DFT results

* clean RuAl(110) slab, surface Ru atom (bonded to H, 6 Al and 4 Ru; level with the adsorbate-free surface's top heavy atom) beside reacted SiMe3(NHSiMe3) (split into C5H16NSi2 (on Ru) and CH3 (on Ru)), 1.00 nm⁻² coverage: r2SCAN on r2SCAN+rVV10 geometries (remark: other products may be lower) ground-state q_Bader(Ru) -1.78 e, Bader charge on core-ionised Ru, counting the hole's positive charge -1.60 e
* Ru(0001), with a quarter layer of O in hcp hollows (2×2), surface Ru atom (bonded to O and 9 Ru, and to Cl of the adsorbate; 1.1 Å below the adsorbate-free surface's top heavy atom; one of 4 alike) beside reacted GeCl4 (split into Cl2Ge (on O and Ru) and 2 × Cl (on Ru)), coverage 0.99 per nm²: r2SCAN on r2SCAN+rVV10 geometries (remark: other products may be lower) ground-state q_Bader(Ru) 0.34 e, Bader charge on core-ionised Ru, counting the hole's positive charge 0.02 e, full span of initial-state Ru 3d5/2 XPS shifts within the set of like atoms (highest − lowest) 0.10 eV
* TiSi2 (titanium disilicide) in Fddd, ruthenium diffusing interstitially, lattice parameters a < b < c: DFT (r2SCAN) Bader charge on Ru at the saddle point -1.39 e, local magnetic moment on Ru in the transition state 0.0 μB, relaxation volume at the saddle point 22.1 Å³, shortest Ru–Si separation in the transition-state geometry 2.28 Å, shortest Ru–Ti separation in the transition-state geometry 2.50 Å
* ruthenium interstitial in hydrogenated SiCN glass, 39 at.% hydrogen, defect charge +2, energetically preferred site of each cell, arithmetic mean over cells: DFT (r2SCAN) (remark: the glass is a bond-switching model) QB(Ru) 0.38 e, net magnetic moment (spin) 0 μB
* lone ruthenium atom on a free-standing one-layer 1H-WSe2 membrane with a top-side Se vacancy dimer, adsorption from the upper side, relaxed: r2SCAN+rVV10 QB(Ru) -0.06 e, Ru magnetic moment (Hirshfeld) 1.76 μB, net magnetic moment (spin) 2 μB, nearest-neighbour Ru–W distance 2.49 Å, nearest-neighbour Ru–Se distance 2.77 Å